DFT results

Zn2Ca (P63/mmc, no. 194)
functional: r²SCAN
ΔEf: -0.30 eV per atom
measured: Zn2Ca (Imma): formation enthalpy -22.5 kcal/mol, or -0.325 eV/atom (298 K)